Computed values

Q: What does DFT-r2SCAN give for Ac₂HfN₂S₂ [I4/mmm] (uniaxially strained by +3% along [001], zero transverse strain)?
A: The electron band mass is 0.42 m_e.

Q: What does AM05 give for KAg₃ZrSe₂S₂ [Cmm2] (+3% biaxial strain parallel to (001), zero out-of-plane strain)?
A: The electron band mass is 0.32 m_e.

Q: What does DFT (LDA) give for YBrClI [P1̄] (remark: doubtful)?
A: The electron band mass is 1.27 m_e.

Q: What does DFT-HSE06 give for Cu₆TaVTe₈ [P4̄m2] ((110)-plane biaxial strain: +2%)?
A: The electron band mass is 1.59 m_e.

Q: What does rVV10 give for InSe [C2/m] (remark: doubtful: it relaxed to a cell whose proportions differ from the given one's by over 8%)?
A: The electron band mass is 0.21 m_e.
In experiments on InSe (phase not stated), the electron mass is 0.143 m_e.

Q: What does DFT-PBEsol give for Li2CuAsS4 [Pc]?
A: The electron band mass is 0.87 m_e.

Q: What does DFT-r2SCAN give for InGaZnO4 [R3m] (-1.5% biaxial strain in the (11-20) plane)?
A: The electron band mass is 0.23 m_e.
As measured, unstrained InGaZnO4 (amorphous) has an electron mass of 0.34 m_e.

Q: What does HSE06+D3(BJ) give for C₈H₅ClN₄ [P1̄] (3 GPa) (remark: doubtful: the cell isn't fully relaxed)?
A: The electron band mass is 1.29 m_e.

Q: What does rVV10 give for Sn₆H₁₆O₄P₂ [P1̄]?
A: The electron band mass is 0.52 m_e.

Task: estimate the rVV10 result for xenon (Xe) [Fm3̄m] (4 GPa).
Answer: electron band mass 0.44 m_e

Q: What does HLE16 give for monoclinic Ba₂BiTaO₆ ((010)-plane biaxial strain: -1.5%) (remark: doubtful)?
A: The electron band mass is 0.62 m_e.

Task: estimate the DFT-HSE06 result for Rh₄Sb₄SeS₃ [R3] ((0001)-plane biaxial strain: +3%).
Answer: electron band mass 2.12 m_e

Q: What does PBEsol+D3 give for Zn3STe2 [P3m1]?
A: The electron band mass is 0.12 m_e.

Q: What does optB88-vdW give for half-Heusler TiPtGe (+3.6% shear, axes [001] and [110]) (remark: doubtful)?
A: The electron band mass is 0.57 m_e.

Task: estimate the GLLB-SC result for CH3Cl3Sn [Pnma] (+2.4% shear strain between [001] and [010]).
Answer: electron band mass 0.87 m_e

Task: estimate the DFT-PBEsol result for Ag₂AlF₅ [Immm].
Answer: electron band mass 0.54 m_e

Task: estimate the HSE06+D3 result for H₂InCl₅ [P1] (in the unit cell of H₂GaCl₅).
Answer: electron band mass 0.77 m_e

Task: estimate the HSE06+D3(BJ) result for C₁₂H₁₂N₂Te₂ [P1̄].
Answer: electron band mass 1.15 m_e

Q: What does r2SCAN+D4 give for In₂S₂Se [R3̄m]?
A: The electron band mass is 0.25 m_e.

Q: What does WC give for Zn₃In₂Se₆ [R3]?
A: The electron band mass is 0.10 m_e.

Q: What does rVV10 give for β-O [R-3m] (+2% biaxial strain in the (0001) plane, other dimensions held)?
A: The electron band mass is 3.12 m_e.

Task: estimate the LAK result for SrSnZr2O6 [R3] (at 8 GPa).
Answer: electron band mass 0.81 m_e

Task: estimate the r2SCAN+SOC result for tungstic oxide (WO₃) [Pbcn] (4 GPa).
Answer: electron band mass 0.44 m_e
In the lab, WO3 (P21/c) at ambient pressure shows an electron mass of 0.9 m_e (298 K, approximate value).

Q: What does rVV10 give for Ne [Im-3m]?
A: The electron band mass is 0.77 m_e.
Experiment gives Ne (solid, Fm-3m) an electron mass of 0.5 m_e (from Wannier series of CH3I impurity, impurity exciton spectra).

Q: What does AM05 give for Rb₃KCu₂As₂ [Pm]?
A: The electron band mass is 0.27 m_e.

Q: What does OFR2 give for actinium(III) oxide (Ac₂O₃) [P3̄m1]?
A: The electron band mass is 0.32 m_e.

Task: estimate the PBEsol+D3 result for C₃BrN [P2₁/m] (2 GPa).
Answer: electron band mass 0.72 m_e

Q: What does SCAN+rVV10 give for Cd₂Be₃Te₅ [I4̄m2] (remark: doubtful)?
A: The electron band mass is 0.18 m_e.

Q: What does r2SCAN+rVV10 give for Pb₃Cd₂S₅ [I4/mmm] ((100)-plane biaxial strain: -1.5%)?
A: The electron band mass is 0.24 m_e.

Task: estimate the DFT-PBEsol result for ZrTiO4 [Pmmm] (remark: doubtful).
Answer: electron band mass 1.00 m_e

Q: What does r2SCAN+D3(BJ) give for C24H12Cl6 [P-1] (remark: doubtful: the cell isn't fully relaxed)?
A: The electron band mass is 2.35 m_e.

Q: What does AM05 give for IrTaO₄ [P2/c]?
A: The electron band mass is 0.62 m_e.